DFT results

formula & system & theory & remark & mean Cl-Si ICOHP (added Cl bonded to 1 Si) [eV] & mean Cl-Si bond order ICOBI (added Cl bonded to 1 Si) \\
\hline
rearranged form of α-cristobalite SiO2(101) with NH2, after replacing 3.7 NH2 per nm² by Cl & cell area 1.63 nm² & r²SCAN+rVV10 & from a provisional projection; the surface is metastable, as it has a lower form & -8.15 & 0.90 \\